First-principles data

We ran HSE06 hybrid DFT on Li at an interstitial site (Li<sub>i</sub>) in bromellite (BeO) (remark: a lower state may be missing; the host's gap may be too narrow; this method missed its lab check) and found that its (+/0) charge transition level above the VBM is 8.53 eV and its (+/0) charge transition level below the CBM is 1.04 eV.
We ran r2SCAN+rVV10 on MeSO3H adsorbed on bare monoclinic WO3(001) (coverage 0.92 per nm², intact) (remark: not checked against measurements) and found that its electronic adsorption energy ΔE<sub>ads</sub>, exothermic negative is -1.47 eV.
We ran r2SCAN meta-GGA on an In atom (neighbours O at 2.08, 2.09, 2.09, 2.19 and 2.26 Å; nearest metal In at 3.14 Å; 4.9 Å from the defect) at an O vacancy (charge +1; the missing O was bonded to 2 In and 1 Ga; nearest metals Ga at 1.7 Å, In at 2.1 Å, In at 2.4 Å, Ga at 3.4 Å and Zn at 3.5 Å) in a-In–Ga–Zn–O with cation ratio In:Ga:Zn = 3:1:2 (remark: not checked against measurements; a learned potential made the glass; this method's Ga and In couplings were 30 to 70% too small in two measured radicals; the isotropic part lacks core polarization; this form is never the stable one in HSE06) and found that its ¹¹⁵In isotropic hyperfine coupling constant is 136 MHz, its smallest-magnitude principal value of the ¹¹⁵In hyperfine tensor is 131 MHz, its ¹¹⁵In hyperfine interaction along the principal axis of second-strongest coupling is 132 MHz and its A<sub>max</sub>(¹¹⁵In) (hyperfine principal value of largest magnitude) is 145 MHz.
We ran harmonic transition-state theory on r2SCAN+rVV10//rev-vdW-DF2 on the elementary step Ru(CH<sub>2</sub>CHCHCH<sub>2</sub>)* + * → Ru(CH<sub>2</sub>CHCHCH)* + H* on Ru(10-15) (remark: the same calculation in rev-vdW-DF2 missed its lab check on barriers) and found that its 200 °C forward rate constant, log10(k/s⁻¹) is 7.9, its 300 °C forward rate constant, log10(k/s⁻¹) is 8.7, its 400 °C forward rate constant, log10(k/s⁻¹) is 9.3 and its common logarithm of the rate constant of the back reaction in s⁻¹ per site, at 300 °C and unit coverages is 4.9.
We ran DFT-LDA on wurtzite Al<sub>0.67</sub>Sc<sub>0.33</sub>N co-doped with Ca (8.33% of cation sites) and Hf (8.33% of cation sites) (stress-free, Al<sub>24</sub>Sc<sub>16</sub>Hf<sub>4</sub>Ca<sub>4</sub>N<sub>48</sub> SQS supercell, one configuration, monodomain) (remark: the same calculation in r2SCAN+rVV10 missed its lab check; uncertain, as one strain is very soft) and found that its d31 piezoelectric coefficient is -108.7 pm/V and its d15 piezoelectric coefficient is -1.3 pm/V.
When the Σ5 (310)[001] symmetric tilt grain boundary in CsCl-type NiAl is calculated with DFT (PBEsol) (remark: not checked against measurements), the work of separation, W<sub>sep</sub> is 3.66 J/m^2.
When a Zn atom (bonded to 4 O; 3.23 Å from the defect) at interstitial H (charge -1; as H on metal; nearest metals Zn at 1.6 Å, In at 2.0 Å, Zn at 3.0 Å, Ga at 3.1 Å and Zn at 3.2 Å) in amorphous In-Ga-Zn oxide (In:Ga:Zn = 5:1:6) is calculated with LAK on r2SCAN geometries (remark: such values missed their lab check; a learned potential made the glass; usually not the lowest form at this charge), the ⁶⁷Zn NMR quadrupolar coupling parameter C_Q is -22.8 MHz.
When Rh at an Ru site in a-Ru<sub>37</sub>Ta<sub>37</sub>N<sub>26</sub> (sample mean, one value per site) is calculated with PBEsol on r2SCAN geometries (remark: not checked against measurements; a learned potential made the glass; only 1 site gave a value; sites were chosen for an easy hop of the host's atom), the solute–vacancy binding energy for an adjacent Ru vacancy (positive = attraction) is 0.06 eV and the E<sub>a</sub>(vacancy hop) − E<sub>a</sub>(Ru self-hop), from barrier difference minus vacancy binding is -0.37 eV.
When the gas-phase reaction e + AlO<sub>2</sub> → AlO + O⁺ + 2e is calculated with PBE0-D3(BJ)//ωB97X-D3(BJ) (remark: not checked against measurements), the minimum energy thermochemically required for the reaction at 0 K is 17.55 eV.
When a Si monovacancy (V<sub>Si</sub>) in TiSi in Pnma, no. 62 is calculated with r2SCAN + transition-state theory with r2SCAN vibrations (remark: this method missed its lab check on diffusion in compounds; uses lower magnetic states in which it wasn't relaxed), the log₁₀ of the defect's own diffusivity parallel to c (cm²/s, not multiplied by defect concentration) at 300 °C is -26.5.
We ran r2SCAN meta-GGA on an In atom (with a share of the trapped electrons; neighbours O at 2.10, 2.16 and 2.19 Å; nearest metal In at 2.85 Å; 3.41 Å from the defect) at interstitial H (charge -1; as a hydroxyl; nearest metals In at 2.7 Å, In at 2.8 Å, In at 2.9 Å, In at 3.0 Å and In at 3.1 Å) in a-In<sub>2</sub>O<sub>3</sub> (remark: such values missed their lab check, which had only other elements; a learned potential made the glass; it may ionize in a larger cell; metals trap two of the electrons, and in HSE06 such forms are almost never as stable as charge +1) and found that its ¹¹⁵In nuclear quadrupole coupling constant (C_Q) is -233 MHz and its asymmetry η<sub>Q</sub> of the quadrupole coupling tensor is 0.88.
When a C atom (in a molecule with no bond to the surface; bonded to 3 H and C; 1.4 Å below the adsorbate-free surface's top heavy atom) of intact adsorbed acetylacetone (enol) on silylated SiO<sub>2</sub> (α-cristobalite, (101) face) with 2.4 –OSi(CH₃)₃ and 2.4 residual OH per nm² (0.61 nm⁻² coverage) is calculated with PBEsol ΔSCF on r2SCAN+rVV10 geometries (remark: not checked against measurements; one of several forms of this termination; at best metastable, as a reacted form is lower), the ΔBE(C 1s) vs. C bonded to 3 H and C in Hacac(g) (heavy neighbor at 1.50 Å) is -1.22 eV.
When a single In adatom on monolayer MoS2 is calculated with r2SCAN+rVV10 (remark: the saddle is unconfirmed; may depend on the cell and k-mesh), the nearest-neighbor S distance at the saddle point of the minimum-barrier hop is 2.84 angstrom, the saddle-point height over the outermost atom of the clean surface, lowest-energy hopping path is 2.24 angstrom, the Bader partial charge at the lowest-barrier hop's transition state is 0.72 e and the adatom spin moment magnitude (Hirshfeld) at the lowest-barrier hopping saddle point is 0.05 Bohr magnetons.
When interstitial F in CuAl2 in I4/mcm (under 1 bar each of HF and H2, if no compound forms) is calculated with r2SCAN+rVV10 on rescaled r2SCAN geometries (remark: not checked against measurements), the log₁₀ c<sub>eq</sub> (dissolved F atoms per host atom, T = 800 °C) is -2.7.
We ran r2SCAN meta-GGA on interstitial W in monoclinic ZrO2 in P21/c and found that its d<sub>min</sub>(W–O), q = +6 is 1.88 angstrom, its d<sub>min</sub>(W–O), q = +5 is 1.92 angstrom, its d<sub>min</sub>(W–O), q = +4 is 1.87 angstrom, its d<sub>min</sub>(W–O), q = +3 is 2.04 angstrom, its d<sub>min</sub>(W–O), q = +2 is 2.07 angstrom and its d<sub>min</sub>(W–O), q = +1 is 2.09 angstrom.
We ran transition-state theory on optB88-vdW//r2SCAN+rVV10 on the reaction O-H* + Hf(OtBu)4 → O-Hf(OtBu)3* + tBuOH (Hf(OtBu)4 = tetrakis(tert-butoxo)hafnium) at a full inhibitor layer of aniline (bound by aniline + OH* → C6H6N* + H2O; 4.2 per nm²), less one molecule per cell, on a-HfO<sub>2</sub> slab with 6.7 surface OH per nm² (1.19 nm² surface unit cell, gas-phase pressure of 10 Pa) (remark: not checked against measurements; a surface atom is drawn up, over an unknown barrier; an unconfirmed saddle; crowded by its periodic images; one patch of a glass that a learned potential made; with estimated vibrations) and found that its log10(r<sub>net</sub> / s⁻¹) per site at 150 °C, competing reactions neglected is -5.9, its log10(r<sub>net</sub> / s⁻¹) per site at 250 °C, competing reactions neglected is -5.4 and its log10(r<sub>net</sub> / s⁻¹) per site at 350 °C, competing reactions neglected is -5.4.
We ran DD-PBE0 on HSE06 geometries on a C–C defect pair (C<sub>i</sub>–C<sub>i</sub>) in diamond (C) (charge -1, spin 1/2, about C1 symmetry, nucleus: C with 3 C at 1.49 to 1.54 Å, with the most spin) and found that its A<sub>iso</sub>(¹³C) is 232 MHz, its b(¹³C) (where A∥ = a + 2b) is 35.7 MHz and its spin density integrated over the atom's Voronoi cell is 0.328 electrons.
When Sb-doped monoclinic Hf<sub>0.5</sub>Zr<sub>0.5</sub>O<sub>2</sub> (P21/c) with Sb on 12.5% of cation sites and charge-compensating vacancies on 3.12% of O sites (fully relaxed, single Hf<sub>14</sub>Zr<sub>14</sub>Sb<sub>4</sub>O<sub>62</sub> SQS) is calculated with DFT-LDA (remark: not checked against measurements), the energy above the polar orthorhombic phase (Pca2_1) is -19.7 meV per formula unit.
We ran PBE0-D3(BJ) on r2SCAN+rVV10 geometries on the reaction Si-H + HCl → Si-Cl + H2 of one molecule with one Si-H bond in amorphous hydrogenated silicon carbonitride (a-SiCN:H) containing 39 at.% hydrogen (Si<sub>36</sub>N<sub>22</sub>C<sub>28</sub>H<sub>54</sub> model) (at one 1.5 Å bond picked for a low product, with the attacked Si bonded to 1 H, 1 N and 2 C, and the leaving H to 1 Si) (remark: the same calculation in r2SCAN+rVV10 missed its lab check on reaction energies; the glass is a bond-switching model) and found that its reaction energy E<sub>rxn</sub> (w.r.t. the isolated molecule and bare glass, by-product outgassed, negative if downhill) is -1.19 eV.
We ran DFT (PBEsol) on Sc-substituted wurtzite AlN (25% of all cation sites) with neighboring c-plane cation layers filled one by one (Al<sub>36</sub>Sc<sub>12</sub>N<sub>48</sub> cell relaxed to zero stress, spatially uniform P reversal passing through the layered hexagonal configuration) (remark: the same calculation in r2SCAN+rVV10 missed its lab check; real films switch at far lower fields) and found that its E<sub>c</sub>,int from the path's maximum slope, forward direction is 19.9 MV/cm and its ideal coercive field from the steepest point of the switching energy profile, backward is 19.9 MV/cm.
When initially bare Mo(110), after adsorbing 3.6 Br per nm² (0.84 nm² cell) is calculated with r2SCAN+rVV10 (remark: from a provisional projection), the pre-modification mean ICOHP of the Mo-Mo back bonds that survive, at surface Mo that becomes bonded to 1 added Br is -2.27 eV and the final-state average ICOHP of the unbroken back bonds to Mo of surface Mo atoms having 1 added Br neighbors is -2.18 eV.
When a Zn atom (bonded to 4 O; 3.88 Å from the defect) at interstitial H (charge -1; as H on metal; nearest metals Zn at 1.6 Å, Zn at 1.8 Å, Zn at 3.3 Å, Ga at 3.4 Å and Ga at 3.7 Å) in low-density non-crystalline InGaZnO<sub>4</sub> (mass density 5.24 g/cm³) is calculated with r2SCAN meta-GGA (remark: such values missed their lab check; a learned potential made the glass; usually not the lowest form at this charge), the ⁶⁷Zn NMR quadrupolar coupling parameter C_Q is 35.2 MHz and the asymmetry η<sub>Q</sub> of the quadrupole coupling tensor is 0.16.
When LiPt in P-6m2 is calculated with HSE06 hybrid DFT (remark: not checked against measurements), the ballistic conductance per unit area across the (0001) plane is 0.256 ×10¹⁵ S/m², the ballistic conductance per unit area across the (10-10) plane is 0.908 ×10¹⁵ S/m², the ballistic conductance per unit area across the (11-20) plane is 0.956 ×10¹⁵ S/m², the ballistic conductance per unit area across the (10-11) plane is 0.813 ×10¹⁵ S/m² and the mean ballistic G/A, averaged over all planes is 0.780 ×10¹⁵ S/m².
We ran HSE06+D3(BJ)//r2SCAN+rVV10 on Rh 2-mer on clean Si(100) reconstructed p(2×2) with buckled dimers (lowest-energy motif found, surface reactions not excluded) (remark: the same calculation in r2SCAN+rVV10 missed its lab check; it reacts with the surface, and a lower structure may well be missing; the program warned about an electronic state) and found that its cohesive energy per atom of the adsorbed cluster, including its bonding to the surface, vs. free atoms (positive = bound) is 4.88 eV.